First-principles data

Q: What does PBEsol on r2SCAN geometries give for an interstitial metal atom, Ir, in a-SiN:H with hydrogen concentration of 20 at.% (total cell charge 0, mean over cells of the lowest-energy site) (remark: not checked against measurements; the glass is a bond-switching model; this method may prefer other sites)?
A: The formation energy in the Ir-rich limit (bulk Ir reference) is 1.66 eV and the dissolution energy with respect to a free Ir atom is -6.72 eV.